According to r²SCAN, Ta$_{2}$RuAl$_{3}$ (#194) has a lattice constant a of 5.117 Å, a lattice constant c of 8.074 Å, a density of 9.864 g/cm³, a mean distance to the nearest neighbour of 2.649 Å and a mean distance from Ru to its 6 nearest neighbours of 2.512 Å.